With r2SCAN meta-GGA, we obtain for Mg5ScS6 [C2/m] a N_3d(EF) of Sc in states/(eV·Sc atom) of 0.91 and a N_3p(EF) of S in states/(eV·S atom) of 0.011.
With r2SCAN meta-GGA, we obtain for FeNi9Al2 [P4/mmm] a N_3d(EF) of Fe in states/(eV·Fe atom) of 0.16, a N_3d(EF) of Ni in states/(eV·Ni atom) of 0.48 and a N_3p(EF) of Al in states/(eV·Al atom) of 0.13.